Simulation summary

Within PBE, Co6Rh6Mn5Ho2 (R3m) is found to have a volume per atom of 14.0 A^3/atom.

Within LDA, Li2KBN2 (I4/mmm) (biaxial ε_∥ = +1%, (110) plane) is found to have an out-of-plane strain normal to (110) of -0.310 %.

Pd3CoGeSi3 (Pm) was studied in PBE, where its density equals 7.640 g/cm3, its average nearest-neighbor distance equals 2.400 Å, its lattice parameter a equals 5.610 Å, its unit cell dimension b equals 3.375 Å, its lattice constant c equals 6.143 Å and its ∠(a, c) of the conventional cell equals 90.48 °.

ZnMgGa2Ge2 (P3m1) was studied in PET-OMat-S (machine-learned potential), where its volume per atom equals 19.7 A^3/atom.